Al2La (Fd-3m), interstitial C by RPBE (remark: not checked against measurements) => formation energy above that of the most favorable C site, at the Al-rich extreme where the formation energy of a native defect falls to zero 0.34 eV, formation energy above that of the most favorable C site, at the La-rich extreme where the formation energy of a native defect falls to zero 0.00 eV, formation energy above that of the most favorable C site, for chemical potentials at the middle of their allowed range 0.00 eV
ZrO2 in the tetragonal P42/nmc structure with Yb replacing 6.25% of the cations, charge-balanced by vacancies on 1.56% of the O sites, stress-free, Zr30Yb2O63 SQS supercell, one configuration by r²SCAN (remark: not checked against measurements) => direction-averaged optical permittivity 5.01
WSSe monolayer stacked on a WSe2 monolayer in the AbA CaC configuration with its S-W-Se planes running upward, bottom-up stacking notation, uppercase anions, strained into a commensurate 1×1 cell by HSE06 on r²SCAN+rVV10 geometries (remark: not checked against measurements) => E_v(K) vs. top-surface vacuum level -4.697 eV, layer 1 character of the valence-band maximum (bottom layer = 1) 100 %, layer 2 character of the valence-band maximum (bottom layer = 1) 0.00 %, CBM at K vs. vacuum (top surface) -3.452 eV, layer 1 character of the conduction-band minimum (bottom layer = 1) 0.00 %, layer 2 character of the conduction-band minimum (bottom layer = 1) 100 %
aqueous cleavage of the Si-Si bond of SiH(OH)-SiH2 in the ring SiH(OH)(SiH2)4 (a cluster model of amorphous silicon) by F⁻, 1 M etchant, 3 more waters treated explicitly, associative channel by PBE0-D3(BJ)/SMD//B3LYP-D4 (remark: this method missed its lab check) => largest free energy barrier at 25 °C measured from the reactants or any preceding minimum 43.6 kJ/mol, base-10 logarithm of the per-bond Eyring rate in s⁻¹ at 25 °C and an etchant concentration of 1 mol L⁻¹ 5.2
α-Al2O3, Ge_Al-N_O complex, charge 0, atom: Ge with 1 N at 1.79 Å and 5 O at 1.88 to 2.04 Å, part of the defect by r²SCAN => ground-state Bader charge of Ge 2.40 e
gaseous SrCl⁻, singlet, anion of: strontium monochloride by ωB97X-D3(BJ) => Sr–Cl interatomic distance 2.663 Å
Os2Al3 (I4/mmm, tetragonal), randomly distributed substitutional Al on Os sites, c = 6.0/100 per lattice site, or 15% relative to Os sites only, static ions, directional average by LDA + Kubo-Greenwood on PBEsol geometries (remark: not checked against measurements; spin-orbit coupling, which is left out, would probably raise it) => electrical resistivity in the T → 0 limit 231 micro-ohm cm, concentration-normalised residual resistivity of the defects 38 μΩ cm per % of sites
boron atom replacing selenium in a free-standing 2H-MoSe2 monolayer by r²SCAN+rVV10 => stable charge state at midgap Fermi level -1 e
w-GaN:Y with Y at 33.3% of cation sites, (0001) epitaxial film, -3% biaxial strain, alloy modeled by one Ga32Y16N48 SQS by r²SCAN (remark: the same calculation in r2SCAN+rVV10 missed its lab check) => ε_xx^∞ (x ⊥ c) 5.94, ε_∞,∥ 6.06
reaction GaH2(NH2)(g) + e⁻ → GaH2(g) + NH2⁺(g) + 2e⁻ by r²SCAN-D4//ωB97X-D3(BJ) (remark: not checked against measurements) => thermochemical reaction threshold ΔE(0 K) 14.88 eV
h-BN, H_i, at the measured lattice, charge 0, spin 1/2, about C3v symmetry, nucleus: B with 1 H at 1.37 Å and 3 N at 1.48 Å, 1.37 Å from the atom with the most spin by PBEsol on HSE06 geometries (remark: this charge is never the stable one) => ¹¹B Fermi contact term A_iso -17.0 MHz, dipolar hyperfine coupling T of ¹¹B (A∥ = a_iso + 2T) 8.22 MHz, ¹¹B quadrupolar coupling constant C_Q 1.63 MHz, ∫(ρ↑ − ρ↓) dV over the atom's Voronoi cell 0.031 electrons
surface reaction CH3CCHC(CH2)O_ads → CH3CCHCCH2_ads + O_ads on CoSi(100), Co/Si termination by rev-vdW-DF2 => TS C···O distance (bond cleavage) 1.98 Å, TS imaginary mode frequency with a frozen slab (absolute value) 227 1/cm, transition-state net Bader charge of the adsorbate -2.59 e, zero-point energy correction to the forward activation energy -0.04 eV